According to r²SCAN+rVV10, amorphous As34Ge30Te36 (remark: a learned potential made the glass) has a density (d) of 5.232 g cm⁻³, a modulus of elasticity of 27.6 GPa, an average CN of 2.96, a mean nearest-neighbour bond distance of 2.579 Å and a formation energy of 0.0761 eV atom⁻¹. At the r²SCAN+rVV10 level, amorphous La-Hf-O-N (cation ratio La:Hf = 95:5, N/(N+O) = 0.43) (remark: a learned potential made the glass) shows a density (d) of 6.232 g cm⁻³, a modulus of elasticity of 66.4 GPa, an average coordination number of the cations of 5.38, a mean nearest-neighbour bond distance of 2.448 Å and a formation energy of -2.61 eV atom⁻¹. At the r²SCAN+rVV10 level, non-crystalline As$_{32}$Ge$_{25}$Te$_{28}$Se$_{15}$ (remark: a learned potential made the glass) shows a density (d) of 5.037 g cm⁻³, a modulus of elasticity of 25.4 GPa, an average CN of 2.83, a mean nearest-neighbour bond distance of 2.541 Å and a formation energy of 0.0241 eV atom⁻¹. According to r²SCAN+rVV10, amorphous Si56Al44 oxynitride with 39% N (remark: a learned potential made the glass) has a density (d) of 2.894 g cm⁻³, a modulus of elasticity of 159 GPa, an average coordination number of the cations of 4.14, a mean nearest-neighbour bond distance of 1.756 Å and a formation energy of -2.26 eV atom⁻¹. At the r²SCAN+rVV10 level, non-crystalline Si$_{0.91}$Al$_{0.09}$O$_{0.602}$N$_{0.902}$ (remark: a learned potential made the glass) shows a density (d) of 2.902 g cm⁻³, a modulus of elasticity of 195 GPa, an average coordination number of the cations of 4.01, a mean nearest-neighbour bond distance of 1.718 Å and a formation energy of -1.74 eV atom⁻¹. At the r²SCAN+rVV10 level, non-crystalline B$_{0.54}$Si$_{0.46}$O$_{1.153}$N$_{0.384}$ (remark: a learned potential made the glass) shows a density (d) of 2.164 g cm⁻³, a modulus of elasticity of 67.1 GPa, an average coordination number of the cations of 3.41, a mean nearest-neighbour bond distance of 1.536 Å and a formation energy of -2.22 eV atom⁻¹. According to r²SCAN, amorphous Co56B27P17 (remark: a learned potential made the glass) has a density (d) of 7.172 g cm⁻³, an average CN of 10.5, a mean nearest-neighbour bond distance of 2.315 Å and a formation energy of -0.121 eV atom⁻¹. At the r²SCAN+rVV10 level, non-crystalline 30.4PbO-9.9Al$_{2}$O$_{3}$-7Bi$_{2}$O$_{3}$-52.6TeO$_{2}$ (mol%) (remark: a learned potential made the glass) shows a density (d) of 6.333 g cm⁻³, a modulus of elasticity of 38.5 GPa, an average coordination number of the cations of 4.53, a mean nearest-neighbour bond distance of 2.151 Å and a formation energy of -1.53 eV atom⁻¹. At the r²SCAN+rVV10 level, non-crystalline 63.9Al$_{2}$O$_{3}$-36.1SrO (mol%) (remark: a learned potential made the glass) shows a density (d) of 3.407 g cm⁻³, a modulus of elasticity of 105 GPa, an average coordination number of the cations of 4.87, a mean nearest-neighbour bond distance of 2.045 Å and a formation energy of -3.25 eV atom⁻¹. At the r²SCAN+rVV10 level, non-crystalline Al$_{0.6}$Si$_{0.4}$O$_{1.016}$N$_{0.456}$ (remark: a learned potential made the glass) shows a density (d) of 3.014 g cm⁻³, a modulus of elasticity of 166 GPa, an average coordination number of the cations of 4.24, a mean nearest-neighbour bond distance of 1.777 Å and a formation energy of -2.47 eV atom⁻¹. At the r²SCAN+rVV10 level, non-crystalline Si$_{0.57}$B$_{0.3}$Ca$_{0.13}$O$_{0.623}$N$_{0.731}$ (remark: a learned potential made the glass) shows a density (d) of 2.580 g cm⁻³, a modulus of elasticity of 112 GPa, an average coordination number of the cations of 3.93, a mean nearest-neighbour bond distance of 1.789 Å and a formation energy of -1.85 eV atom⁻¹. According to a learned potential, non-crystalline Ge$_{40}$Ga$_{7}$Te$_{32.9}$Se$_{20.1}$ has a mass per unit volume of 5.094 g cm⁻³, a number density of atoms of 33.43 atoms/nm³ and a mean coordination number (MCN) of 3.069. According to r²SCAN+rVV10, non-crystalline 87.2HfO$_{2}$-10.3SiO$_{2}$-2.6Ta$_{2}$O$_{5}$ (mol%) (remark: a learned potential made the glass) has a density (d) of 8.908 g cm⁻³, a modulus of elasticity of 152 GPa, an average coordination number of the cations of 6.22, a mean nearest-neighbour bond distance of 2.071 Å and a formation energy of -3.61 eV atom⁻¹. At the a learned potential level, amorphous Ge24Te76 shows a mass per unit volume of 5.338 g cm⁻³, a number density of atoms of 28.10 atoms/nm³ and a mean coordination number (MCN) of 2.637. According to r²SCAN+rVV10, amorphous Y48Zr23Al16Hf13 oxynitride with 35% N (remark: a learned potential made the glass) has a density (d) of 5.544 g cm⁻³, a modulus of elasticity of 127 GPa, an average coordination number of the cations of 5.62, a mean nearest-neighbour bond distance of 2.198 Å and a formation energy of -2.93 eV atom⁻¹. At the r²SCAN+rVV10 level, non-crystalline 71.7ZnO-19.6SiO$_{2}$-8.7Ga$_{2}$O$_{3}$ (mol%) (remark: a learned potential made the glass) shows a density (d) of 4.814 g cm⁻³, a modulus of elasticity of 93.1 GPa, an average coordination number of the cations of 4.21, a mean nearest-neighbour bond distance of 1.907 Å and a formation energy of -1.98 eV atom⁻¹. According to r²SCAN+rVV10, amorphous Hf46Al26La15Zr13 oxide (remark: a learned potential made the glass) has a density (d) of 7.095 g cm⁻³, a modulus of elasticity of 142 GPa, an average coordination number of the cations of 6.07, a mean nearest-neighbour bond distance of 2.128 Å and a formation energy of -3.62 eV atom⁻¹. According to r²SCAN+rVV10, amorphous Zr49Nb37Ti14 oxide (remark: a learned potential made the glass) has a density (d) of 5.025 g cm⁻³, a modulus of elasticity of 114 GPa, an average coordination number of the cations of 6.20, a mean nearest-neighbour bond distance of 2.057 Å and a formation energy of -3.29 eV atom⁻¹. According to r²SCAN+rVV10, amorphous Si72Mg28 oxynitride with 40% N (remark: a learned potential made the glass) has a density (d) of 2.823 g cm⁻³, a modulus of elasticity of 138 GPa, an average coordination number of the cations of 4.18, a mean nearest-neighbour bond distance of 1.808 Å and a formation energy of -2.16 eV atom⁻¹. According to r²SCAN+rVV10, non-crystalline 39.9Ta$_{2}$O$_{5}$-32.2TiO$_{2}$-28ZrO$_{2}$ (mol%) (remark: a learned potential made the glass) has a density (d) of 6.622 g cm⁻³, a modulus of elasticity of 102 GPa, an average coordination number of the cations of 5.88, a mean nearest-neighbour bond distance of 2.002 Å and a formation energy of -3.19 eV atom⁻¹. According to a learned potential, non-crystalline 88.9SiO$_{2}$-11.1Ta$_{2}$O$_{5}$ (mol%) has a mass per unit volume of 3.171 g cm⁻³, a number density of atoms of 64.11 atoms/nm³ and an average coordination number of the cations of 4.224. According to r²SCAN+rVV10, non-crystalline SiO$_{1.687}$N$_{0.209}$ (remark: a learned potential made the glass) has a density (d) of 2.335 g cm⁻³, a modulus of elasticity of 83.4 GPa, an average coordination number of the cations of 3.97, a mean nearest-neighbour bond distance of 1.637 Å and a formation energy of -2.69 eV atom⁻¹. According to r²SCAN+rVV10, non-crystalline 75.1HfO$_{2}$-15.6Al$_{2}$O$_{3}$-9.2SiO$_{2}$ (mol%) (remark: a learned potential made the glass) has a density (d) of 7.505 g cm⁻³, a modulus of elasticity of 143 GPa, an average coordination number of the cations of 5.68, a mean nearest-neighbour bond distance of 2.010 Å and a formation energy of -3.53 eV atom⁻¹. At the r²SCAN+rVV10 level, amorphous Ge31As22S26Se21 (remark: a learned potential made the glass) shows a density (d) of 4.037 g cm⁻³, a modulus of elasticity of 26.4 GPa, an average CN of 2.82, a mean nearest-neighbour bond distance of 2.375 Å and a formation energy of -0.126 eV atom⁻¹. According to r²SCAN+rVV10, amorphous As23Ge19Se58 (remark: a learned potential made the glass) has a density (d) of 4.303 g cm⁻³, a modulus of elasticity of 16.3 GPa, an average CN of 2.61, a mean nearest-neighbour bond distance of 2.409 Å and a formation energy of -0.122 eV atom⁻¹. According to r²SCAN+rVV10, non-crystalline 75.4Ta$_{2}$O$_{5}$-24.6ZnO (mol%) (remark: a learned potential made the glass) has a density (d) of 7.395 g cm⁻³, a modulus of elasticity of 91.0 GPa, an average coordination number of the cations of 5.51, a mean nearest-neighbour bond distance of 1.966 Å and a formation energy of -2.91 eV atom⁻¹. At the r²SCAN+rVV10 level, non-crystalline 61.7SiO$_{2}$-13Al$_{2}$O$_{3}$-10.5La$_{2}$O$_{3}$-14.8SrO (mol%) (remark: a learned potential made the glass) shows a density (d) of 3.625 g cm⁻³, a modulus of elasticity of 79.1 GPa, an average coordination number of the cations of 4.94, a mean nearest-neighbour bond distance of 2.042 Å and a formation energy of -3.24 eV atom⁻¹. According to r²SCAN+rVV10, non-crystalline 74.9SnO$_{2}$-17In$_{2}$O$_{3}$-8.2MgO (mol%) (remark: a learned potential made the glass) has a density (d) of 6.516 g cm⁻³, a modulus of elasticity of 120 GPa, an average coordination number of the cations of 5.77, a mean nearest-neighbour bond distance of 2.088 Å and a formation energy of -1.83 eV atom⁻¹. At the r²SCAN+rVV10 level, non-crystalline Hf$_{0.57}$Al$_{0.23}$Zr$_{0.13}$La$_{0.07}$O$_{0.925}$N$_{0.617}$ (remark: a learned potential made the glass) shows a density (d) of 7.685 g cm⁻³, a modulus of elasticity of 138 GPa, an average coordination number of the cations of 5.53, a mean nearest-neighbour bond distance of 2.114 Å and a formation energy of -2.76 eV atom⁻¹. At the r²SCAN+rVV10 level, non-crystalline 69.3SiO$_{2}$-11.7B$_{2}$O$_{3}$-19ZrO$_{2}$ (mol%) (remark: a learned potential made the glass) shows a density (d) of 2.636 g cm⁻³, a modulus of elasticity of 59.9 GPa, an average coordination number of the cations of 4.09, a mean nearest-neighbour bond distance of 1.687 Å and a formation energy of -2.99 eV atom⁻¹. At the r²SCAN+rVV10 level, non-crystalline 50.8SnO$_{2}$-45.6ZnO-3.6In$_{2}$O$_{3}$ (mol%) (remark: a learned potential made the glass) shows a density (d) of 6.383 g cm⁻³, a modulus of elasticity of 122 GPa, an average coordination number of the cations of 5.27, a mean nearest-neighbour bond distance of 2.057 Å and a formation energy of -1.71 eV atom⁻¹. At the r²SCAN+rVV10 level, non-crystalline Si$_{50}$As$_{20}$Te$_{30}$ (remark: a learned potential made the glass) shows a density (d) of 3.992 g cm⁻³, a modulus of elasticity of 39.5 GPa, an average CN of 3.21, a mean nearest-neighbour bond distance of 2.448 Å and a formation energy of 0.0818 eV atom⁻¹.